Simulation summary

r2SCAN predicts that Co1 Li1 Na1 S2 [#8] has an aggregate shear-wave velocity V<sub>S</sub> of 3.123 km s⁻¹ and an elastic Debye temperature θ<sub>D</sub> of 396.2 K.

BEEF-vdW gives Al3 As3 In1 P1 [#25] an aggregate shear-wave velocity V<sub>S</sub> of 3.104 km s⁻¹ and an elastic Debye temperature θ<sub>D</sub> of 354.5 K.

r2SCAN gives Mg2Sb2O7 [C2/m] an aggregate shear-wave velocity V<sub>S</sub> of 3.007 km s⁻¹ and an elastic Debye temperature θ<sub>D</sub> of 419.7 K.

PBEsol predicts that chalcopyrite AgAlS<sub>2</sub> [#122] has an aggregate shear-wave velocity V<sub>S</sub> of 2.301 km s⁻¹ and an elastic Debye temperature θ<sub>D</sub> of 281.4 K.

r2SCAN predicts that K2ZnCoH6 [P-3m1] has an aggregate shear-wave velocity V<sub>S</sub> of 2.668 km s⁻¹ and an elastic Debye temperature θ<sub>D</sub> of 376.7 K.

r2SCAN gives Al2 Co2 Ir1 Mn2 Pt1 [#115] an aggregate shear-wave velocity V<sub>S</sub> of 2.982 km s⁻¹ and an elastic Debye temperature θ<sub>D</sub> of 421.5 K.

r2SCAN predicts that Fe2 Ge1 La1 [#194] has an aggregate shear-wave velocity V<sub>S</sub> of 2.320 km s⁻¹ and an elastic Debye temperature θ<sub>D</sub> of 285.6 K.

PBEsol gives Fe2 Mn3 Pt1 [#156] (remark: not the ground state; doubtful) an aggregate shear-wave velocity V<sub>S</sub> of 3.485 km s⁻¹ and an elastic Debye temperature θ<sub>D</sub> of 512.3 K.

MACE-MPA-0+D3(BJ) (machine-learned potential) predicts that Bi2 Ca1 O8 Sn1 [#44] has an aggregate shear-wave velocity V<sub>S</sub> of 2.317 km s⁻¹ and an elastic Debye temperature θ<sub>D</sub> of 321.1 K.

r2SCAN gives CrPt2Zn [P4/mmm] an aggregate shear-wave velocity V<sub>S</sub> of 2.368 km s⁻¹ and an elastic Debye temperature θ<sub>D</sub> of 324.7 K.

PBEsol gives MgIrF6 [R-3] an aggregate shear-wave velocity V<sub>S</sub> of 2.159 km s⁻¹ and an elastic Debye temperature θ<sub>D</sub> of 300.3 K.

r2SCAN predicts that Ga3BAs4 [Cm] has an aggregate shear-wave velocity V<sub>S</sub> of 3.279 km s⁻¹ and an elastic Debye temperature θ<sub>D</sub> of 395.9 K.

MACE-MPA-0 (machine-learned potential) predicts that Na3BrI2 [P1] (P1 order with 50% unlike pairs) has an aggregate shear-wave velocity V<sub>S</sub> of 0.681 km s⁻¹ and an elastic Debye temperature θ<sub>D</sub> of 66.23 K.

r2SCAN predicts that Sc1 Te4 Tl2 Y1 [#10] has an aggregate shear-wave velocity V<sub>S</sub> of 1.806 km s⁻¹ and an elastic Debye temperature θ<sub>D</sub> of 185.2 K.

r2SCAN gives Br1 Cu3 I2 [#44] an aggregate shear-wave velocity V<sub>S</sub> of 1.605 km s⁻¹ and an elastic Debye temperature θ<sub>D</sub> of 182.1 K.

PBEsol predicts that MnPd2Pt9 [P4/mmm] has an aggregate shear-wave velocity V<sub>S</sub> of 2.093 km s⁻¹ and an elastic Debye temperature θ<sub>D</sub> of 286.0 K.